Calculations on LiScMgSb2 (lithium scandium magnesium antimonide) (P3m1) with r²SCAN (remark: without LO-TO splitting) yield a top zone-centre optical mode of 332 1/cm.
Calculations on LiScBr4 (lithium scandium bromide) (P2/c) with r²SCAN (remark: without LO-TO splitting) yield a top zone-centre optical mode of 308 1/cm.
With r²SCAN+D4, we obtain for ZnGeCl4 (P2_1/c) (remark: without LO-TO splitting) a top zone-centre optical mode of 314 1/cm.
With r²SCAN+rVV10, we obtain for ordered TlI1.5Br0.5 (P4/mmm) (remark: without LO-TO splitting) a top zone-centre optical mode of 176 1/cm.
With r²SCAN+rVV10, we obtain for Cs2RbBiCl6 (cesium rubidium bismuth chloride) (R-3) (remark: without LO-TO splitting) a top zone-centre optical mode of 266 1/cm.
Calculations on MoKO3F (P-6m2) with HSE (remark: without LO-TO splitting) yield a top zone-centre optical mode of 968 1/cm.
Calculations on Mg2LiSbTe (P3m1) with r²SCAN+rVV10 (remark: without LO-TO splitting) yield a top zone-centre optical mode of 306 1/cm.
Calculations on TeSeO4 (P21) with HSE06+D3 (remark: without LO-TO splitting) yield a top zone-centre optical mode of 961 1/cm.
With r²SCAN+rVV10, we obtain for ordered Cs2.5K0.5As (P4/mmm) (remark: without LO-TO splitting) a top zone-centre optical mode of 113 1/cm.
With r²SCAN, we obtain for TlAlMo2O8 (thallium aluminum molybdenum oxide) (P-3m1) (remark: without LO-TO splitting) a top zone-centre optical mode of 1013 1/cm.
Calculations on intermetallic LiNbRhTl (F-43m) with r²SCAN (remark: without LO-TO splitting) yield a top zone-centre optical mode of 388 1/cm.
Calculations on KAg2As (potassium silver arsenide) (P4/nmm) with r²SCAN (remark: without LO-TO splitting) yield a top zone-centre optical mode of 230 1/cm.
Calculations on AcScO3 (actinium scandium oxide) (Pnma) with r²SCAN (remark: without LO-TO splitting) yield a top zone-centre optical mode of 682 1/cm.
Calculations on K2Dy3O10B3 (Cm) with r²SCAN (remark: without LO-TO splitting) yield a top zone-centre optical mode of 1383 1/cm.
Calculations on Nd2W2O13Te2 (P-1) with r²SCAN (remark: without LO-TO splitting) yield a top zone-centre optical mode of 946 1/cm.
Calculations on ordered SrZr0.5Ti0.5O3 (P2_1/c) with r²SCAN (remark: without LO-TO splitting) yield a top zone-centre optical mode of 814 1/cm.
Calculations on K6PdTe2 (potassium palladium telluride) (Immm) with r²SCAN+rVV10 (remark: without LO-TO splitting) yield a top zone-centre optical mode of 135 1/cm.
Calculations on K3OI (Pm-3m) with r²SCAN+rVV10 (remark: without LO-TO splitting) yield a top zone-centre optical mode of 234 1/cm.
With r²SCAN+rVV10, we obtain for hexagonal BaBr2 (remark: without LO-TO splitting) a top zone-centre optical mode of 145 1/cm.
With r²SCAN+rVV10, we obtain for Tl2PbMo2O8 (thallium lead molybdenum oxide) (R-3m) (remark: without LO-TO splitting) a top zone-centre optical mode of 923 1/cm.
Calculations on Ba2BiScO6 (barium bismuth scandium oxide) (Fm-3m) with r²SCAN (remark: without LO-TO splitting) yield a top zone-centre optical mode of 713 1/cm.
With r²SCAN, we obtain for CaSnO3 (calcium tin oxide) (Imma) (remark: without LO-TO splitting) a top zone-centre optical mode of 753 1/cm.
Calculations on AgNH3Br (P2_1/m) with r²SCAN+D4 (remark: without LO-TO splitting) yield a top zone-centre optical mode of 3502 1/cm.
With r²SCAN, we obtain for Li2MoO4 (Fd-3m) (remark: without LO-TO splitting) a top zone-centre optical mode of 910 1/cm.
Calculations on TlAcSnCl6 (thallium actinium tin chloride) (P3) with r²SCAN+rVV10 (remark: without LO-TO splitting) yield a top zone-centre optical mode of 243 1/cm.
With r²SCAN+rVV10, we obtain for SrSeO3 (P2_1/m) (remark: without LO-TO splitting) a top zone-centre optical mode of 812 1/cm.
With HSE, we obtain for MgHF (Cmmm) (remark: without LO-TO splitting) a top zone-centre optical mode of 1449 1/cm.
With r²SCAN, we obtain for Li4Na2Br3Cl3 (Cm) (remark: without LO-TO splitting) a top zone-centre optical mode of 364 1/cm.
Calculations on PtSeO3 (C2/m) with r²SCAN+rVV10 (remark: without LO-TO splitting) yield a top zone-centre optical mode of 812 1/cm.
Calculations on Pb3ZrO6 (lead zirconium oxide) (R3) with r²SCAN (remark: without LO-TO splitting) yield a top zone-centre optical mode of 710 1/cm.
With r²SCAN+rVV10, we obtain for KSbTe2 (P6_3/mmc) (remark: without LO-TO splitting) a top zone-centre optical mode of 167 1/cm.
With r²SCAN+rVV10, we obtain for RaGa2Te4 (radium gallium telluride) (I422) (remark: without LO-TO splitting) a top zone-centre optical mode of 234 1/cm.